Computed values

rev-vdW-DF2//r²SCAN+rVV10 run on a-Ta2O5 surface with OH coverage of 4.7 nm⁻², etch step *Ta + *OH + HI(g) → *Ta-I + H2O(g) (HI turning OH into H2O), site Ta initially bonded to O at 1.86, 1.90, 1.93, 1.97, 2.16 and 2.17 Å, 1.27 nm² cell (remark: not checked against measurements; a higher saddle may lie on the way; one patch of a glass that a learned potential made; the saddle covers only a later part of the step; the surface is metastable, as it has a lower form) finished: activation energy relative to the start of the reaction path = 0.40 eV, energy of the transition state with respect to the infinitely separated reactants = -0.34 eV
r²SCAN run on amorphous multicomponent oxide with In, Ga and Zn cations in a mole ratio of 2:1:2, O atom (bonded to 2 Ga and 1 Zn; 2.52 Å from the defect) at an O vacancy (charge +2; the missing O was bonded to 2 In and 1 Zn; nearest metals In at 2.2 Å, In at 2.3 Å, Zn at 2.5 Å, Zn at 2.9 Å and Ga at 3.5 Å) (remark: not checked against measurements; a learned potential made the glass; without the cell's charged background, about 0.2 eV higher per unit of positive charge; with the core hole its sign may differ) finished: initial-state O 1s core-level shift (CLS) from the mean O binding energy in the defect-free film = 0.78 eV, initial-state oxygen 1s core-electron binding energy minus that of the same atom without the defect = 0.48 eV